Calculations on the gas-phase reaction Si(CH3)2(N(CH3)2)2 + Si(OCH3)(OSiH3)3 → Si(CH3)2(N(CH3)2)(OSi(OSiH3)3) + N(CH3)3 (second reactant: a molecular model of a methoxy group; surface modeled: silica) with PW6B95-D3(BJ)//ωB97X-D3(BJ) (remark: not checked against measurements) yield a molar reaction enthalpy Δ_rH at T = 298 K of -125.2 kJ/mol. With PW6B95-D3(BJ)//ωB97X-D3(BJ), we obtain for the gas-phase oxygen transfer Ru(dmbd)(CO)2 + N2O → RuO(dmbd)(CO)2 + N2 (dmbd: 2,3-dimethylbutadiene) (remark: the same calculation in ωB97M-V missed its lab check on transition metals' reaction enthalpies) a molar reaction enthalpy Δ_rH at T = 298 K of -79.6 kJ/mol. With ωB97M(2)//PBE0-D3(BJ), we obtain for the gas-phase reaction BMe2(OtBu) → BMe2(OH) + Me2C=CH2 (remark: not checked against measurements) a ΔH(298 K) of reaction of 52.3 kJ/mol. Calculations on the gas-phase reaction Ni(dmap)2 + HF → NiF(dmap) + Hdmap (dmap: 1-dimethylamino-2-propoxo) with ωB97M-V//PBE0-D3(BJ) (remark: not checked against measurements; unsure, as CCSD(T) disagrees; a ground state's spin is unsure) yield a ΔH(298 K) of reaction of 51.9 kJ/mol, a Δ_rG (298 K, 1 bar) of 22 kJ/mol, a Δ_rG (500 K, 1 bar) of 2 kJ/mol and a Δ_rG (700 K, 1 bar) of -17 kJ/mol. With ωB97M-V//ωB97X-D3(BJ), we obtain for IrCl(CO)₃ + SiCl₂ → Ir(SiCl₃)(CO)₃ (insertion, gas phase) (remark: this method missed its lab check on transition metals' reaction enthalpies) a molar reaction enthalpy Δ_rH at T = 298 K of -210.8 kJ/mol, a ΔG_r at 1 bar and 100 °C of -144.4 kJ/mol, a ΔG_r at 1 bar and 200 °C of -125.9 kJ/mol, a ΔG_r at 1 bar and 300 °C of -107.5 kJ/mol and a ΔG_r at 1 bar and 400 °C of -89.2 kJ/mol. Calculations on the gas-phase reaction SiCl3(CH2CH2CH3) + Si(NH2)4 → SiCl2(NH2)(CH2CH2CH3) + SiCl(NH2)3 (second reactant: a molecular model of an amino group; surface modeled: silicon nitride) with r²SCAN-D4//ωB97X-D3(BJ) (remark: not checked against measurements) yield a molar reaction enthalpy Δ_rH at T = 298 K of -14.4 kJ/mol. Calculations on the metathesis reaction IrF₆ + AlCl₃ → IrClF₅ + AlCl₂F in the gas phase with ωB97M-V//ωB97X-D3(BJ) (remark: not checked against measurements; strong spin-orbit coupling is left out) yield a molar reaction enthalpy Δ_rH at T = 298 K of -53.5 kJ/mol, a ΔG_r at 1 bar and 100 °C of -62.6 kJ/mol, a ΔG_r at 1 bar and 200 °C of -65.1 kJ/mol, a ΔG_r at 1 bar and 300 °C of -67.7 kJ/mol and a ΔG_r at 1 bar and 400 °C of -70.2 kJ/mol. Calculations on the metathesis reaction SiH₂I₂ + SiH₂Cl₂ → SiHClI₂ + SiH₃Cl in the gas phase with PW6B95-D3(BJ)//ωB97X-D3(BJ) (remark: not checked against measurements) yield a molar reaction enthalpy Δ_rH at T = 298 K of 5.1 kJ/mol.